1. niobium diselenide, 2D sheet: r2SCAN meta-GGA work function 5.65 eV
2. Al₂B₂N₂AsP (P3m1, no. 156), SL with (m, n) = (1, 1): DFT (PBE) average electron effective mass 0.27 m0
3. Fe₄Co₂AgAu (Pmmm, no. 47), SL with (m, n) = (2, 2): PET-OMat-S (machine-learned potential) enthalpy of formation 0.15 eV/atom
4. cadmium(II) chloride, 2D sheet, two monolayers stacked with a 180° twist, chlorine above chlorine: SCAN E_vac − E_VBM 8.39 eV
5. NiPtPd₂Si₄ (P1̄, no. 2), SL with (m, n) = (2, 2): DFT (PBEsol) enthalpy of formation -0.61 eV/atom
6. Hf₂NbWO₈ (P1, no. 1), SL with (m, n) = (1, 1): DFT (PBE) (remark: doubtful) electronic density of states near the Fermi level (within about 0.4 eV) 0.348 states/eV per atom
7. Si₆GeCSn₄ (Pc, no. 7), SL with (m, n) = (2, 2): WC electronic density of states near the Fermi level (within about 0.4 eV) 0.257 states/eV per atom
8. InAlSb₂ (R3m, no. 160): PET-OMAD-S (machine-learned potential) mean atomic volume 31.8 Å³/atom
9. Sc₂InGaAl₂N₆ (P4mm, no. 99), SL with (m, n) = (2, 2): DFT (PBE) (remark: doubtful: it includes the strain energy of another functional's geometry) enthalpy of formation -0.86 eV/atom
10. InAlP₂ (Pmc2₁, no. 26): GFN1-xTB (tight binding) mean atomic volume 23.7 Å³/atom
11. LiSbS3 (R3c): DFT (PBEsol) enthalpy of formation -0.40 eV/atom
12. indium monosulfide, 2D sheet, parallel bilayer, S-on-In stacking: PBE+D3(BJ) a-axis length 3.874 angstrom, average nearest-neighbour interatomic distance 2.534 angstrom, separation of the outermost nuclei along the surface normal 13.24 angstrom, center-to-center interlayer distance 8.063 angstrom
13. Zr2Ti2NbWN6 (P3m1), 2 + 2 superlattice: DFT (PBEsol) crystal density 8.496 g/cm^3, average nearest-neighbour interatomic distance 2.160 angstrom, a-axis length 3.082 angstrom, lattice constant c 30.37 angstrom, mean interatomic distance between niobium and its 6 nearest neighbouring atoms 2.195 angstrom, mean interatomic distance between tungsten and its 6 nearest neighbouring atoms 2.158 angstrom
14. Ga2AsP (P-4m2), 2 + 2 superlattice: PET-OMat-S+D3(BJ) (machine-learned potential) modulus of rigidity (Hill average) 43.60 GPa, Hill-averaged Young's modulus 109.2 GPa, Poisson's ratio νH in the Hill approximation 0.252, estimated Vickers hardness (empirical correlation) 6.583 GPa, speed of sound (longitudinal, polycrystalline) 5.270 km/s, shear sound speed (polycrystalline) 3.035 km/s
15. MnFeCoNi₂ (Pm, no. 6), SL with (m, n) = (1, 1): r2SCAN meta-GGA magnetic moment 1.93 μB/atom
16. NbWGe₂Si₂ (Cmmm, no. 65): DFT (PBE) crystal density 8.785 g/cm^3, average nearest-neighbour interatomic distance 2.685 angstrom, a-axis length 4.685 angstrom, cell parameter along the b axis 8.221 angstrom, lattice constant c 4.694 angstrom, mean interatomic distance between niobium and its 10 nearest neighbouring atoms 2.712 angstrom
17. WS2, sheet, two layers, turned 180°, S over W: PBE+D3(BJ) electron affinity (EA) 3.88 eV
18. Th₂SiGeTe₂ (P4/nmm, no. 129), SL with (m, n) = (2, 2): SCAN (remark: doubtful) electronic density of states near the Fermi level (within about 0.4 eV) 0.221 states/eV per atom
19. Hf2Zr2CN3 (C2/m), 2 + 2 superlattice: LDA (VWN) calculated energy gap 0.00 eV
20. Ru₂ZnGe (P4/mmm, no. 123): optB88-vdW electronic density of states near the Fermi level (within about 0.4 eV) 0.965 states/eV per atom
21. YTaSiGe (Pmc2₁, no. 26), SL with (m, n) = (1, 1): r2SCAN meta-GGA mean interatomic distance between germanium and its 2 nearest neighbouring atoms 2.508 angstrom
22. Fe₂CoNiB₄ (Pmm2, no. 25), SL with (m, n) = (1, 1): DFT (PBE) (remark: doubtful: it includes the strain energy of another functional's geometry) enthalpy of formation -0.36 eV/atom
23. BiSbSeTe2, sheet, two layers, turned 180°, Te over Se: PBE+D3(BJ) calculated minimum vertical band gap 0.483 eV
24. ZrTiSiGe (Pm): revTPSS electronic density of states near the Fermi level (within about 0.4 eV) 0.380 states/eV per atom
25. bismuth(III) telluride, 2D sheet, parallel bilayer, Te-on-Bi stacking: HSE06@PBE calculated minimum vertical band gap 1.047 eV
26. WSSe, 2D sheet, parallel bilayer, S-on-W stacking: PBE+D3(BJ) (remark: doubtful) electron affinity (EA) 3.27 eV
27. Ag₅CuSn₂ (Pmm2, no. 25): PET-MAD-S 1.6 (machine-learned potential) mean atomic volume 18.1 Å³/atom
28. CsSnClI₂ (Pmmm, no. 47): AM05 mean atomic volume 42.4 Å³/atom
29. InGaSeTe, sheet, two layers, parallel, Te over In: HSEsol calculated minimum vertical band gap 1.685 eV
30. Ge₂SbBiSe₅, 2D sheet: rev-vdW-DF2 (remark: doubtful) electron affinity (EA) 4.91 eV
31. AlGaAsSb (Pm, no. 6), SL with (m, n) = (1, 1): PET-OMAD-S (machine-learned potential) mean atomic volume 25.8 Å³/atom
32. molybdenum diselenide, 2D sheet, two monolayers stacked with a 180° twist, selenium above selenium: DFT-LDA E_vac − E_VBM 5.57 eV